DFT results

Task: estimate the r2SCAN result for cubic W (tungsten) (space group Im-3m) (stretched along [211], otherwise unconstrained).
Answer: shortest W-W distance (among the unstrained crystal's neighbours, at the highest stress) 2.67 Å and longest W-W distance (among the unstrained crystal's neighbours, at the highest stress) 3.49 Å